TPSS run on fcc Pd finished: calculated band gap Eg = 0.00 eV [experiment: band gap 0 eV (a metal, no gap)]
HSEsol run on zinc-blende SiGe (space group F4̄3m) finished: calculated minimum direct band gap = 2.459 eV
DFT-r2SCAN run on face-centered cubic Ni, Ir at a substitutional site, 1 in 27 (remark: doubtful) finished: M_tot per cell = 19.43 μB
HSE06+D3(BJ) run on In₉AlGa₂As₁₂ (space group Cm) (remark: doubtful: it includes the strain energy of another functional's geometry) finished: formation energy referenced to the R3m phases of In₃AlAs₄ and In₃GaAs₄ = 0.524 meV per atom